Computed values

Compound & Symmetry & Case & Method & Remark & Result \\
\hline
Fe₂PtNi & I4/mmm & point defect Zn_Fe, 1 in 16 & DFT-r2SCAN & doubtful & total magnetization of the cell 53.66 μB \\
ordered Ga₀.₂₅Al₀.₇₅P₀.₅As₀.₅ & Amm2 & neutral point defect V_Al (site 2 of 2), 32-atom cell & DFT-r2SCAN & - & average outward breathing displacement of the defect's nearest neighbours -0.086 angstrom; greatest distance moved by any host atom 0.214 angstrom \\
ZrVNb₆ & Amm2 & - & DFT-r2SCAN & - & average volume per atom 18 A^3/atom \\
NiSi₂ & Fm3̄m & point defect Co_Si, 1 in 32 & DFT-r2SCAN & doubtful & ΔE_sub -0.4 eV \\
AuCu₅ & Cmmm & neutral point defect V_Au, 36-atom cell, Au-rich & DFT-HSE06 & doubtful: it includes the strain energy of another functional's geometry & E_form 1.3 eV \\
In₂GaAs₃ & R3 & point defect Si_Ga (site 1 of 2), 1 in 4 & DFT-PBEsol & doubtful & ΔE_sub 1.1 eV \\
Pt₉Zn₂Sn & P4/mmm & point defect Au_Pt (site 1 of 4), 1 in 18 & DFT (LDA) & - & D(E) averaged from about 0.4 eV below to about 0.4 eV above EF 0.661 states/eV per atom \\
RbNiBr3 & P63/mmc & (10-10) surface, 18.8 Å film & DFT-PBEsol & not the ground state & maximum site-projected spin moment 1.370 μB \\
Nb₂Mo₃ & R3̄m & (101̄1) face, 11.2 Å film & DFT-PBEsol & - & specific surface energy 3.3 J m-2 \\
BeZn3Te4 & I-42m & Sb substituting for Te, 1 in 16 & DFT-HSE06 & doubtful: it includes the strain energy of another functional's geometry & ΔE_sub 1.9 eV \\
InN & F-43m & Er substituting for In, 1 in 16 & DFT-PBEsol & - & unit-cell parameter a 4.997 angstrom; avg. dopant–NN distance (4 neighbors) 2.201 angstrom; change in cell volume per atom 0.600 % \\
CoPtNiAl & R3m & - & v2-sregTM & - & D(E) averaged from about 0.2 eV below to about 0.2 eV above EF 0.723 states/eV per atom; mean magnitude of the group velocity on the Fermi surface 3.594 10⁵ m/s; spin polarization ratio near the Fermi energy -19.66 %; maximum site-projected spin moment 1.336 μB \\